We ran LDA on a (11-20)-oriented surface of rhombohedral InAgAu [R3m] (thickness t = 6.2 Å) and found that its electron work function is 4.45 eV.

We ran PBE on orthorhombic Cu5Pt2NiCo4 [Pmm2] and found that its E_f is 0.05 eV atom⁻¹.